DFT results

| formula | symmetry | system | theory | remark | result |
|---|---|---|---|---|---|
| 4H-silicon carbide | - | interstitial Mo (Mo_i), 4H polytype, charge +3, spin 3/2, about C3v symmetry, nucleus: Si with 4 C at 1.87 to 1.88 Å, 3.97 Å from the atom with the most spin, mean of 3 alike | r²SCAN on HSE06 geometries | the ground state is unsure | net spin on the atom (in its Voronoi cell) 0.008 electrons |
| zinc-blende SiGe | - | Ta-for-Si substitution (TaSi), an ordered alloy, charge 0, spin 1/2, about D2d symmetry, nucleus: Si with 4 Ge at 2.39 to 2.40 Å, 7.87 Å from the atom with the most spin, mean of 8 alike | PBEsol on HSE06 geometries | - | net spin on the atom (in its Voronoi cell) 0.002 electrons |
| orthorhombic hafnium oxide | Pca21 | Mg-Si pair (MgHf–SiHf), charge -3, spin 1/2, about C1 symmetry, nucleus: Si with 3 O at 1.67 to 1.70 Å, part of the defect and with the most spin | HSE06 | the electron may be partly the host's own | net spin on the atom (in its Voronoi cell) 0.608 electrons; net s spin on the atom (in its PAW sphere) 0.171 electrons; net p spin on the atom (in its PAW sphere) 0.173 electrons; net d spin on the atom (in its PAW sphere) 0.010 electrons |
| HfSiO4 | I41/amd | Y on Hf's site next to Y on Hf's site, charge 0, spin 1, about C2h symmetry, nucleus: Si with 4 O at 1.59 to 1.68 Å, 1.68 Å from the atom with the most spin, mean of 2 alike | r²SCAN on HSE06 geometries | - | net spin on the atom (in its Voronoi cell) -0.014 electrons |
| diamond cubic Si | Fd-3m | Bi on Si's site next to a vacancy of Si, charge 0, spin 1/2, about Cs symmetry, nucleus: Si with 4 Si at 2.36 Å, 6.66 Å from the atom with the most spin | r²SCAN on HSE06 geometries | the ground state is unsure; may be spin-contaminated | net spin on the atom (in its Voronoi cell) -0.031 electrons |
| A-lanthanum oxide | - | Mn-for-La substitution (MnLa), charge +1, spin 3/2, about Cs symmetry, nucleus: La with 7 O at 2.32 to 2.71 Å, 3.36 Å from the atom with the most spin, mean of 3 alike | r²SCAN on HSE06 geometries | this charge is never the stable one | net spin on the atom (in its Voronoi cell) 0.005 electrons |
| diamond-cubic germanium | - | Bi-vacancy pair (BiGe–VGe), at the measured lattice, charge 0, spin 1/2, about Cs symmetry, nucleus: Bi with 3 Ge at 2.76 to 2.77 Å, part of the defect, 3.28 Å from the atom with the most spin | r²SCAN on HSE06 geometries | probably depends on the cell's size; sensitive to the k-mesh | net spin on the atom (in its Voronoi cell) -0.005 electrons |
| HfZrO4 | Pc | Al on Hf's site next to Ta on Hf's site, polar orthorhombic phase, Hf and Zr in alternate (001) planes, charge +1, spin 1/2, about C1 symmetry, nucleus: Ta with 7 O at 1.92 to 2.28 Å, part of the defect, 4.18 Å from the atom with the most spin | r²SCAN on HSE06 geometries | - | net spin on the atom (in its Voronoi cell) 0.000 electrons |
| β-Ga2O3 | C2/m | Fe on Ga's site next to Zn on Ga's site, charge -1, spin 5/2, on the Ga site with 4 O at a mean 1.84 Å and the Ga site with 6 O at a mean 2.00 Å, about C1 symmetry, nucleus: Fe with 6 O at 1.88 to 2.17 Å, part of the defect and with the most spin | PBEsol on HSE06 geometries | - | net spin on the atom (in its Voronoi cell) 4.027 electrons |
| zinc-blende gallium arsenide | - | Au-for-Ga substitution (AuGa), charge 0, spin 1, about C3v symmetry, nucleus: As with 4 Ga at 2.45 to 2.47 Å, 6.19 Å from the atom with the most spin, mean of 6 alike | r²SCAN on HSE06 geometries | the ground state is unsure; sensitive to the k-mesh | net spin on the atom (in its Voronoi cell) 0.042 electrons |
| monoclinic zirconia | - | C-C pair (CO–CO), charge +1, spin 1/2, on the O site with 3 Zr at a mean 2.09 Å and the O site with 3 Zr at a mean 2.09 Å, about C1 symmetry, nucleus: C with 1 C at 1.29 Å and 3 Zr at 2.24 to 2.69 Å, part of the defect, 1.29 Å from the atom with the most spin | r²SCAN on HSE06 geometries | - | net spin on the atom (in its Voronoi cell) 0.233 electrons |
| α-Al2O3 | R-3c | Ga on Al's site next to Y on Al's site, charge +1, spin 1/2, about C1 symmetry, nucleus: Y with 8 O at 2.07 to 3.07 Å, part of the defect, 4.24 Å from the atom with the most spin | PBEsol on HSE06 geometries | - | net spin on the atom (in its Voronoi cell) 0.007 electrons |